Task: estimate the transition-state theory on optB88-vdW//r²SCAN+rVV10 result for the reaction O-H* + SiMe(NMe2)3 → O-SiMe(NMe2)2* + HNMe2 (SiMe(NMe2)3 = tris(dimethylamino)(methyl)silane) on methyl-functionalized amorphous SiO₂ (model of SiOCH) with 2.8 Si-CH₃/nm² and 1.4 OH/nm² (1.45 nm² cell, gas at 10 Pa) (remark: not checked against measurements; one patch of a glass that a learned potential made; the slab may have a lower form).
Answer: log10 k_des (k_des in s⁻¹) for the gaseous product at 250 °C 12.6